DFT results

With r2SCAN+rVV10, we obtain for La2Zn3P4 in P21/m a mean atomic volume of 21.1 Å³ per atom.
Calculations on GeS4 in P21 with r2SCAN+rVV10 yield a formation energy per atom of -0.23 eV/atom.
With r²SCAN, we obtain for the rubidium neodymium tantalum oxide RbNdTa2O6 in P1 a mean atomic volume of 16.9 Å³ per atom.
With r²SCAN, we obtain for the niobium ruthenium boride Nb5Ru4B in I4/mmm a mean atomic volume of 15.3 Å³ per atom.
With PBEsol, we obtain for Fe2Al intermetallic in P-3m1 a density of 6.52 g/cm^3 and a N(EF) of 0.59 per eV per atom.
With r2SCAN+rVV10, we obtain for the yttrium aluminum sulfide YAl3S6 in Cc a density of 2.67 g/cm^3, a decomposition energy (negative if stable) of 120 meV per atom and a cohesive energy of 4.84 eV/atom.
Calculations on the thorium iron aluminum carbide ThFe2AlC in Cmcm (double counting: fixed, bands: pbesol, kelvin: 600) with PBEsol+DMFT at 600 K with a fixed double counting, paramagnetic yield a gap in the paramagnetic DMFT spectral function of 0.0 eV, a mass renormalisation factor within DMFT of 2.50, a coefficient of the T-linear electronic heat capacity per formula unit in DMFT of 55.7 mJ/(mol K²), a largest long-lived local moment of the paramagnet along a single axis from dynamical mean-field theory of 1.00 μB and a largest DMFT instantaneous local moment m_inst along the spin quantisation axis of 2.02 μB.
Calculations on the potassium barium niobium oxide K5BaNb6O18 in P4/mmm with r²SCAN yield a density of 5.02 g/cm^3, a decomposition energy (negative if stable) of 2 meV per atom, a cohesive energy of 6.05 eV/atom and a N(EF) of 0.13 per eV per atom.
With PBEsol+DMFT at 600 K, paramagnetic, we obtain for V2(PO4)F in I41/amd (double counting: following, bands: pbesol, kelvin: 600) an Eg (DMFT, paramagnetic) of 3.9 eV, a largest long-lived local moment of the paramagnet along a single axis from dynamical mean-field theory of 2.95 μB and a largest DMFT instantaneous local moment m_inst along the spin quantisation axis of 2.99 μB.
Calculations on Y2CoNi9 in Imm2 with r²SCAN yield a density of 7.94 g/cm^3, a cohesive energy of 4.82 eV/atom and a N(EF) of 0.778 per eV per atom.
Calculations on the hafnium titanium selenide HfTiSe3 in R3m with r2SCAN+rVV10 yield a density of 6.96 g/cm^3, a decomposition energy (negative if stable) of 121 meV per atom, a cohesive energy of 5.28 eV/atom and a N(EF) of 0.56 per eV per atom.
Calculations on CaFeIn intermetallic in Imma with r²SCAN yield a calculated band-gap energy of 0.00 eV.
Calculations on Mn5TeCl9 in P21/c with r2SCAN+rVV10 yield a G of 21 GPa and a modulus of elasticity of 54 GPa.
Calculations on SiP2N4S in P-1 with r²SCAN yield a net spin moment of 0.00 μB per atom.
With r²SCAN, we obtain for NaCaCrVO4 in P2/m a net spin moment of 0.00 μB per atom.
With r2SCAN+rVV10, we obtain for InSi2Sb in I-42d a calculated band-gap energy of 0.57 eV.
Calculations on the (10-11) surface of MgV2B6 in P63/mmc with PBEsol yield a surface formation energy of 2.98 J m-2.
Calculations on AuGaSiF6 in P-421m with r²SCAN yield a mean atomic volume of 16.1 Å³ per atom.
With r²SCAN, we obtain for TiFe2Ir3 intermetallic in P-3m1 a density of 14.69 g/cm^3, a decomposition energy (negative if stable) of 109 meV per atom, a cohesive energy of 6.32 eV/atom and a N(EF) of 0.68 per eV per atom.
With r2SCAN+rVV10, we obtain for the platinum indium arsenide Pt3InAs5 in Pca21 a formation energy per atom of -0.55 eV/atom.
With r2SCAN+U, we obtain for the magnesium titanium oxide MgTi3O4 in R3 a mean atomic volume of 11.3 Å³ per atom.
With r²SCAN, we obtain for the (1 0 5) face of strontium iron titanium nitride Sr2FeTi2N5 in Immm a VBM depth below vacuum of 3.78 eV.
With r²SCAN, we obtain for the nickel boride Ni5B3 in P4/ncc a density of 8.02 g/cm^3, a decomposition energy (negative if stable) of 36 meV per atom, a cohesive energy of 5.48 eV/atom and a N(EF) of 0.46 per eV per atom.
With r²SCAN, we obtain for L12 Co3Pt a bulk modulus of 208 GPa.
Calculations on the beryllium tungsten nitride BeWN2 in Pnnm with r²SCAN yield a formation energy per atom of -0.90 eV/atom.
Calculations on Ti15CrAl16 intermetallic in P4/mmm with r²SCAN yield a net spin moment of 0.02 μB per atom.
With PBEsol+DMFT at 600 K with a fixed double counting, we obtain for MnBe3 intermetallic in Pmmn (double counting: fixed, bands: pbesol, kelvin: 600) a minimum of the magnetic-ion character at the VBM and at the CBM (DMFT, 0 if gapless or if the gap is set by a wide band) of 0.00 % and an average long-lived magnetic moment of the Mn atoms from DMFT of 1.20 μB.
With r2SCAN+rVV10, we obtain for ScAg3GaBi3 intermetallic in Pm a net spin moment of 0.00 μB per atom.
With r²SCAN, we obtain for YVCo3 intermetallic in Fm-3m (remark: the magnetic order is undecided) a maximum local magnetic moment of 2.21 μB, a saturation magnetisation μ_0M_s of 0.27 T and a magnitude of the spin polarization at the Fermi level of 39 %.
With r2SCAN+rVV10, we obtain for the chromium ruthenium sulfide Cr2RuS5 in C2/c a formation energy per atom of -0.76 eV/atom.
With r2SCAN+rVV10, we obtain for the cobalt indium phosphide Co3In3P4 in P1 (no spin) a mean atomic volume of 17.2 Å³ per atom.
With r²SCAN, we obtain for the mercury gold telluride HgAuTe2 in R-3m a mean atomic volume of 26.1 Å³ per atom.